Simulation summary

- rutile GeO2: r²SCAN+rVV10 calculated smallest direct gap 2.472 eV; vs lab value: band gap 4.68 eV (rutile)
- PdAu (R-3m, No. 166): PET-OMAD-S (machine-learned potential) formation energy -0.06 eV atom⁻¹
- perovskite KMgF3 (Pm-3m), neutral F vacancy, 40-atom cell: PW91 (remark: doubtful) total spin magnetic moment of the cell 0.000 μ_B, largest local spin magnetic moment μ_spin 0.000 μ_B
- LaYTa2O8 (P2, No. 3), neutral antisite La on the Ta sublattice (site 2 of 2), 24 atoms per supercell, pure elements as reference: MACE-MPA-0 (machine-learned potential) formation energy E_f 3.89 eV
- CrZrN2 (P4/mmm, No. 123): MACE-MPA-0 (machine-learned potential) formation energy -1.01 eV atom⁻¹
- AlNi (P4/mmm, No. 123): GGA-PBE (remark: doubtful) volumetric mass density 5.875 g/cm³, mean distance to the closest neighbouring atom 2.506 Å, mean Ni–neighbor distance (12 nearest neighbors) 2.632 Å, mean Al–neighbor distance (12 nearest neighbors) 2.632 Å; vs lab value: AlNi (Pm-3m): density 5.86 g/cm³
- VSnS4 (P2/m, No. 10), 2D form, 1L: PBE+D3(BJ) cleavage energy Ecl 0.45 J/m^2
- MoSeTe (P-3m1, No. 164): rev-vdW-DF2 lattice parameter a 3.418 Å, volumetric mass density 7.325 g/cm³, mean distance to the closest neighbouring atom 2.610 Å, average layer spacing d_avg 6.777 Å
- thortveitite-type In2Si2O7, Ge on the Si site, substituted fraction x = 1/6: GGA-PBEsol lattice parameter a 6.638 Å, b lattice parameter 8.691 Å, lattice parameter c 4.770 Å, average nearest-neighbor distance at the 4-coordinate dopant site 1.744 Å, relative change in volume per atom 1.303 %
- Pd2Si (P-62m), (10-10) surface, 5.6 Å film: GGA-PBEsol γ_surf 1.76 J/m^2
- VNbO4 (I-4m2), (100) surface, 3.9 Å film: LDA+U calculated energy band gap 0.86 eV
- PbSnSeTe (R3m, No. 160), (11-20)-oriented surface, 6.7 Å thick layer: PET-MAD-S 1.6 (machine-learned potential) γ_surf 0.44 J/m^2
- fluorite-type NiSi2: r²SCAN formation energy -0.35 eV atom⁻¹; vs lab value: formation enthalpy -94.2 kJ/mol (298 K)
- zinc blende CdO, (110)-oriented surface, 10.8 Å thick layer: r²SCAN (remark: doubtful: it includes the strain energy of another functional's geometry) γ_surf 0.93 J/m^2; vs lab value: CdO (Fm-3m): mean surface energy 0.5 J/m² (rough surface enthalpy from heat of dissolution of powder, heat of solution calorimetry)
- TaNbSSe3 (P3m1), neutral Nb vacancy, 24-atom cell: PBE+D3(BJ) density of states within about 0.4 eV of the Fermi energy 0.580 states/eV per atom
- ZnFeTe2 (P-3m1, No. 164), (11-20)-oriented surface, 8.3 Å thick layer: PET-OMat-S (machine-learned potential) γ_surf 0.31 J/m^2
- GeSi5 (I-4m2, No. 119), (100)-oriented surface, 5.8-Å-thick slab passivated with hydrogen: PET-OMat-S (machine-learned potential) surface energy referenced to the bulk and molecular H2 0.103 J/m^2
- CoFe (P-6m2), (11-20) surface, 3.6 Å film: GGA-PBEsol (remark: doubtful) net spin moment 2.25 Bohr magnetons per atom
- monoclinic InGaO3 (C2/m, No. 12), (100)-oriented surface, 12.7 Å thick layer: TPSS (remark: doubtful: it includes the strain energy of another functional's geometry) γ_surf 0.41 J/m^2
- NiCu2 (Immm, No. 71), (010)-oriented surface, 9.0 Å thick layer: MEAM (force field) γ_surf 1.51 J/m^2
- ordered Ga0.375Al0.625As (Cm, No. 8): PBE+D3 electron effective mass m* 0.09 m_e
- ordered Ge0.5Si0.5O2 (C2221, No. 20): GGA-PBEsol calculated energy band gap 4.15 eV
- δ-TaNi3, (100)-oriented surface, 6.4 Å thick layer: PET-OMat-S (machine-learned potential) γ_surf 2.33 J/m^2
- 2H-WTe2, 2D form, 2-layer slab: SCAN reciprocal of the direction-averaged inverse hole effective mass 0.384 m_e